First-principles data

Compound, Case, Method, Remark, Result
ordered Hf0.5Zr0.5Se2, "neutral missing Hf atom in a sheet, 36-atom cell", PBEsol, -, thickness excluding van der Waals radii 3.268 Å; average outward movement of the atoms coordinating the defect site -0.019 Å; maximum host-atom displacement 0.237 Å
Bi3SbTe6, "neutral Te-on-Bi antisite defect (site 1 of 3) in a sheet, 20-atom cell", PBEsol, -, thickness excluding van der Waals radii 7.527 Å; average outward movement of the atoms coordinating the defect site 0.017 Å; maximum host-atom displacement 0.427 Å
indium(II) telluride, "Pb-on-In substitution in a sheet, 5.56% Pb", PBEsol, -, thickness excluding van der Waals radii 5.709 Å; mean distance between the dopant and its 4 nearest neighbours 2.985 Å; relative variation of the area per atom 0.916 %
SnSSe, "neutral Se-on-S antisite (site 2 of 3) in a sheet, 27-atom cell", PBEsol, -, thickness excluding van der Waals radii 3.292 Å; average outward movement of the atoms coordinating the defect site 0.009 Å; maximum host-atom displacement 0.023 Å
VF4, sheet, LDA, -, thickness excluding van der Waals radii 3.142 Å
HfZr2TaS8, "neutral missing Zr atom (site 1 of 2) in a sheet, 24-atom cell", PBEsol, -, thickness excluding van der Waals radii 3.029 Å; average outward movement of the atoms coordinating the defect site 0.018 Å; maximum host-atom displacement 0.179 Å
HfS3, "As substituting for S (4-fold site) in a sheet, 8.33% As", PBEsol, -, thickness excluding van der Waals radii 5.949 Å; mean distance between the dopant and its 4 nearest neighbours 2.711 Å; relative variation of the area per atom 0.054 %
ordered Bi2Se0.5Te2.5, "neutral missing Te atom (site 1 of 3) in a sheet, 20-atom cell", PBEsol, -, thickness excluding van der Waals radii 7.425 Å; average outward movement of the atoms coordinating the defect site -0.090 Å; maximum host-atom displacement 0.349 Å
BiSb3Te6, "neutral Sb-on-Te antisite defect (site 2 of 6) in a sheet, 20-atom cell", PBEsol, -, thickness excluding van der Waals radii 7.462 Å; average outward movement of the atoms coordinating the defect site -0.081 Å; maximum host-atom displacement 0.118 Å
MoW2S6, "neutral missing Mo atom in a sheet, 36-atom cell", r²SCAN, -, thickness excluding van der Waals radii 3.131 Å; average outward movement of the atoms coordinating the defect site 0.073 Å; maximum host-atom displacement 0.089 Å
NbWS4, "neutral missing S atom (next to 2 Nb and 1 W) in a sheet, 36-atom cell", PBEsol, -, thickness excluding van der Waals radii 3.212 Å; average outward movement of the atoms coordinating the defect site 0.000 Å; maximum host-atom displacement 0.091 Å
cesium hydrogen fluoride, "(100) film, about 9 Å thick (on the ordered crystal's own axes), with Br for the outermost F", PBEsol, -, thickness excluding van der Waals radii 9.106 Å; nearest-neighbour distance from a substitution site to the rest of the slab 1.803 Å
vanadium trichloride, "Mg-on-vanadium substitution in a sheet, 25% Mg", PBEsol, -, thickness excluding van der Waals radii 2.771 Å; mean distance between the dopant and its 6 nearest neighbours 2.471 Å; relative variation of the area per atom 5.885 %
CuTe, "P substituting for Te in a sheet, 12.5% P", PBE, -, thickness excluding van der Waals radii 4.016 Å; mean distance between the dopant and its 4 nearest neighbours 2.394 Å; relative variation of the area per atom -5.072 %
ScNbSe2Te2, "Sn-on-Sc substitution in a sheet, 25% Sn", PBE, -, thickness excluding van der Waals radii 3.880 Å; mean distance between the dopant and its 6 nearest neighbours 2.970 Å; relative variation of the area per atom 1.959 %
bismuth sulphide, "P-on-S substitution (3-fold site) in a sheet, 16.7% P", PBEsol, -, thickness excluding van der Waals radii 6.739 Å; mean distance between the dopant and its 3 nearest neighbours 2.696 Å; relative variation of the area per atom -1.460 %
magnesium diiodide, "neutral missing Mg atom in a sheet, 36-atom cell", PBEsol, -, thickness excluding van der Waals radii 3.388 Å; average outward movement of the atoms coordinating the defect site 0.051 Å; maximum host-atom displacement 0.079 Å
moly disulfide, "neutral missing S atom in a sheet, 36-atom cell", PBE, -, thickness excluding van der Waals radii 3.203 Å; average outward movement of the atoms coordinating the defect site -0.005 Å; maximum host-atom displacement 0.080 Å
SnSb2Te4, "P-on-Te substitution (6-fold site) in a sheet, 6.25% P", PBE, -, thickness excluding van der Waals radii 11.02 Å; mean distance between the dopant and its 6 nearest neighbours 2.945 Å; relative variation of the area per atom -1.299 %
vanadium(IV) selenide, "Br-on-Se substitution in a sheet, 4.17% Br", PBE, -, thickness excluding van der Waals radii 3.233 Å; mean distance between the dopant and its 3 nearest neighbours 2.661 Å; relative variation of the area per atom 0.672 %
tungsten(IV) telluride, "neutral W-on-Te antisite defect in a sheet, 36-atom cell", PBEsol, -, thickness excluding van der Waals radii 3.882 Å; average outward movement of the atoms coordinating the defect site 0.241 Å; maximum host-atom displacement 0.269 Å
tungsten(IV) sulfide, "neutral S-on-W antisite defect in a sheet, 36-atom cell", PBE, -, thickness excluding van der Waals radii 3.169 Å; average outward movement of the atoms coordinating the defect site 0.064 Å; maximum host-atom displacement 0.107 Å
SnBiSbTe4, "neutral Bi-on-Sb antisite defect in a sheet, 28-atom cell", PBEsol, -, thickness excluding van der Waals radii 11.13 Å; average outward movement of the atoms coordinating the defect site 0.059 Å; maximum host-atom displacement 0.093 Å
titanium trisulphide, "neutral missing Ti atom in a sheet, 32-atom cell", r²SCAN, -, thickness excluding van der Waals radii 6.037 Å; average outward movement of the atoms coordinating the defect site 0.331 Å; maximum host-atom displacement 0.724 Å
AlPN2, "Ge-on-Al substitution in a sheet, 12.5% Ge", PBE, -, thickness excluding van der Waals radii 3.622 Å; mean distance between the dopant and its 3 nearest neighbours 1.895 Å; relative variation of the area per atom 1.098 %
portlandite (CaH2O2), "sheet, 1 layer", PBE+D3(BJ), -, thickness excluding van der Waals radii 4.227 Å; a 3.605 Å
Bi2Te2Se, "neutral Bi-on-Te antisite defect in a sheet, under -1% of biaxial strain in its plane, 35-atom cell", PBEsol, -, thickness excluding van der Waals radii 7.527 Å; average outward movement of the atoms coordinating the defect site -0.080 Å; maximum host-atom displacement 0.081 Å
nickel disilicide, "(111) film, about 9 Å thick, with Cu for the outermost Si", PBEsol, doubtful, thickness excluding van der Waals radii 7.298 Å
titanium(II) hydride, "(111) film, about 8 Å thick, with I for the outermost H", PBE, -, thickness excluding van der Waals radii 9.339 Å; nearest-neighbour distance from a substitution site to the rest of the slab 2.715 Å
Sc2SeTe2, "neutral Sc vacancy in a sheet, 35-atom cell", PBE, -, thickness excluding van der Waals radii 6.705 Å; average outward movement of the atoms coordinating the defect site -0.024 Å; maximum host-atom displacement 0.162 Å
Al2SeS, "Cd substituting for Al (next to 1 Al and 3 S) in a sheet, 4.17% Cd", PBEsol, -, thickness excluding van der Waals radii 4.860 Å; mean distance between the dopant and its 4 nearest neighbours 2.567 Å; relative variation of the area per atom 1.345 %
NbS2I2, "Te substituting for I in a sheet, 8.33% Te", r²SCAN, -, thickness excluding van der Waals radii 4.076 Å; mean distance between the dopant and its 2 nearest neighbours 2.904 Å; relative variation of the area per atom -0.455 %